DFT-PBE predicts that the (100) surface plane of Pb5S4Se (Immm, no. 71) (8.6 Å film) has a surface formation energy of 0.22 J/m2.
DFT-PBEsol gives the (11-20) surface plane of LiAlS2 (R3m, no. 160) (9.4 Å film) a surface formation energy of 0.38 J/m2.
DFT-PBE gives the (11-20) surface plane of L11 PtCo (8.1 Å film) a surface formation energy of 1.98 J/m2.
DFT-PBE predicts that the (11-20) surface plane of TiNbAlC (P63mc, no. 186) (4.6 Å film) has a surface formation energy of 2.49 J/m2.
rev-vdW-DF2 predicts that the (001) surface plane of RuIr (Pmmn, no. 59) (9.5 Å film) (remark: doubtful: it includes the strain energy of another functional's geometry) has a surface formation energy of 4.08 J/m2.
LAK predicts that the (001) surface plane of GeO2 (I41/amd, no. 141) (11.4 Å film) (remark: doubtful: it includes the strain energy of another functional's geometry) has a surface formation energy of 1.90 J/m2.
DFT-PBEsol predicts that the (100) surface plane of PtPdSi2 (Pmn21, no. 31) (7.1 Å film) (remark: doubtful: it includes the strain energy of another functional's geometry) has a surface formation energy of 1.61 J/m2.
DFT-PBEsol predicts that the (11-20) surface plane of delafossite LaCuO2 (R-3m, no. 166) (9.6 Å film) (remark: doubtful: it includes the strain energy of another functional's geometry) has a surface formation energy of 0.78 J/m2.
PET-OMAD-S (machine-learned potential) gives the (111) surface plane of fluorite-type AuGa2 (14.1 Å film) a surface formation energy of 0.65 J/m2.
EAM (force field) predicts that the (101) surface of L10 AuAg (P4/mmm) (9.6 Å film) has a surface formation energy of 0.95 J/m2.
DFT-PBE gives the (010) surface plane of NbW2Mo2 (Fmmm, no. 69) (6.7 Å film) (remark: doubtful: it includes the strain energy of another functional's geometry) a surface formation energy of 2.95 J/m2.
DFT-r2SCAN predicts that the (10-11) surface of Ni3S2 (R32) (12.2 Å film) (remark: doubtful: it includes the strain energy of another functional's geometry) has a surface formation energy of 0.83 J/m2.
As measured, Ag (Fm-3m) has a mean surface energy of 1.14 J/m² (crystal-vapour). DFT-PBE gives the (111) surface plane of Ag (7.2 Å film) a surface formation energy of 0.72 J/m2.
r2SCAN+rVV10 gives the (110) surface of VN (F-43m) (4.6 Å film) (remark: doubtful: it includes the strain energy of another functional's geometry) a surface formation energy of 1.93 J/m2.
PW91 gives the (11-20) surface plane of MgZn2S2Se (P3m1, no. 156) (5.9 Å film) (remark: doubtful: it includes the strain energy of another functional's geometry) a surface formation energy of 0.50 J/m2.
PW91 predicts that the (10-11) surface plane of Ba2N (R-3m, no. 166) (16.8 Å film) (remark: doubtful: it includes the strain energy of another functional's geometry) has a surface formation energy of 0.22 J/m2.